Q: What does r2SCAN give for orthorhombic AlMoSiO5 (Pmc2_1)?
A: The formation energy from the elements is -2.67 eV atom⁻¹.

Q: What does r2SCAN give for hexagonal Mn5Si3B (P6_3/mcm)?
A: The crystal density is 5.98 g/cm3, the energy relative to competing phases is 30 meV atom⁻¹, the cohesive energy of the solid is 4.39 eV atom⁻¹ and the N(EF) is 0.33 per eV per atom.

Task: estimate the r2SCAN result for SrYSnSb3 (P-3m1).
Answer: atomic volume 32.4 Å3/atom

Task: estimate the r2SCAN result for GaTi2TaO8 (P2/m).
Answer: r2SCAN-calculated ε_inf 5.37

Task: estimate the r2SCAN result for trigonal ScFeAs2 (P3m1).
Answer: maximum atomic magnetic moment μ_max 3.20 μB, saturation magnetic polarisation Js 0.00 T, magnitude of the spin polarization at the Fermi level 0.00 % and energy change from FM to the most stable non-FM ordering -254 meV per magnetic atom

Task: estimate the r2SCAN result for cubic Ba2RhNbO6 (Fm-3m).
Answer: shear modulus 99 GPa and Young's modulus 250 GPa

Task: estimate the r2SCAN result for orthorhombic Ba3La2Sb4 (P2_12_12_1).
Answer: crystal density 5.67 g/cm3, energy relative to competing phases 41 meV atom⁻¹ and cohesive energy of the solid 4.07 eV atom⁻¹

Task: estimate the r2SCAN result for monoclinic Ba2SrGe2 (P2_1/c).
Answer: atomic volume 35.8 Å3/atom

Task: estimate the r2SCAN+U result for monoclinic LiNiAl2O4 (C2/m).
Answer: shear modulus 98 GPa and Young's modulus 245 GPa

Q: What does r2SCAN give for monoclinic AuGa3O6 (P2/m)?
A: The formation energy from the elements is -1.50 eV atom⁻¹.

Q: What does r2SCAN+U give for SrCr2ReO6 (R-3) (remark: the magnetic order is undecided)?
A: The maximum atomic magnetic moment μ_max is 2.39 μB, the saturation magnetic polarisation Js is 0.26 T and the energy change from FM to the most stable non-FM ordering is -89 meV per magnetic atom.

Q: What does r2SCAN give for orthorhombic Nb4AlC2 (Cmcm)?
A: The shear modulus is 114 GPa and the Young's modulus is 291 GPa.